DFT results

formula  space group  method  remark  result
KNO3  R3m  HSE06@PBE  -  calculated energy band gap 5.17 eV
CsCl-type MgPd  No. 221  PBEsol  doubtful  mean Fermi speed 6.438 10⁵ m/s